Computed values

tetragonal Fe$_{4}$CoPt$_{3}$ in I4/mmm, +1.2% (001) biaxial strain | GGA-PBE (remark: doubtful) | ΔE vs. the undeformed cell 2.777 meV/atom